Computed values

formula  symmetry  system  theory  net moment [μB/atom]
LiSmS2  R-3m  +2.25% shear strain between [0001] and [11-20]  DFT (PBEsol)  1.2
AlNi₇  I4/mmm  -1.5% equibiaxial strain in (100)  DFT (PBEsol)  0.3